## low quartz (silica), fluorine–sulfur complex (F_i–S_O), charge +1, atom: S with 1 F at 1.63 Å and 2 Si at 2.22 to 2.23 Å, part of the defect
HSE06 ΔSCF on r²SCAN geometries results
remark: such values missed their lab check, which had only other elements
S 2p BE shift referenced to the sulfur-on-oxygen defect with charge 0: 4.92 eV

## Si (silicon), tin–sulfur complex (Sn_Si–S_Si), charge 0, atom: S with 3 Si at 2.43 to 2.45 Å and 1 Sn at 2.63 Å, part of the defect
r²SCAN ΔSCF results
remark: such values missed their lab check, which had only other elements; one k-point can split like atoms by about 0.3 eV; less sure, as charge may have moved towards the hole
S 2p BE shift referenced to the sulfur-on-silicon defect with charge 0: -0.15 eV
final-state screening term in ΔEB(S 2p) relative to S_Si(q = 0): -0.01 eV

## molybdenite (molybdenum disulfide) (P6_3/mmc), carbon–carbon complex (C_S–C_S), 2H polytype, at the measured lattice, charge 0, atom: S with 3 Mo at 2.40 to 2.41 Å, 3.2 Å from the defect
HSE06 ΔSCF on r²SCAN geometries results
remark: such values missed their lab check, which had only other elements
S 2p core-level shift relative to the perfect crystal: -0.18 eV

## ZnO (zinc oxide), sulfur–sodium complex (S_O–Na_Zn), charge +3, atom: S with 2 O at 1.63 Å, 1 Zn at 2.38 Å and 1 Na at 2.65 Å, part of the defect
HSE06 ΔSCF on r²SCAN geometries results
remark: such values missed their lab check, which had only other elements
S 2p BE shift referenced to the sulfur-on-oxygen defect with charge 0: 5.33 eV

## 2H-tungsten disulfide (P6_3/mmc), hydrogen–chlorine complex (H_i–Cl_S), 2H polytype, at the measured lattice, charge 0, atom: S with 3 W at 2.38 to 2.41 Å, 3.7 Å from the defect
PBEsol ΔSCF on r²SCAN geometries results
remark: such values missed their lab check, which had only other elements
S 2p core-level shift relative to the perfect crystal: -0.16 eV

## monoclinic hafnium oxide, sulfur–nitrogen complex (S_O–N_O), charge -1, on the O site with 3 Hf at 2.04 to 2.14 Å and the O site with 4 Hf at 2.14 to 2.25 Å, atom: S with 5 Hf at 2.37 to 3.18 Å and 8 O at 2.67 to 3.01 Å, part of the defect
r²SCAN ΔSCF results
remark: such values missed their lab check, which had only other elements
S 2p BE shift referenced to the sulfur-on-oxygen defect with charge 0: -0.19 eV
initial-state S 2p binding-energy shift with respect to the S_O defect with charge 0: -0.18 eV
final-state screening term in ΔEB(S 2p) relative to S_O(q = 0): -0.01 eV